Simulation summary

When the (010) surface of NaY2ScS4 (C2/m) (3.9 Å film) is calculated with DFT (PBE), the density of states within about 0.2 eV of the Fermi energy is 0.639 states/eV per atom.